{"compound": "W4FeNiB4", "space_group": "C2/m, No. 12", "system": "(100) biaxial strain, ε = +3%", "method": "LDA", "DOS near E_F (about ±0.2 eV) [states/eV per atom]": 0.410}
{"compound": "Li2TaNbS6", "space_group": "R-3, No. 148", "system": "uniaxial [0001] strain of -1.5%, laterally clamped", "method": "PBE", "DOS near E_F (about ±0.2 eV) [states/eV per atom]": 0.051}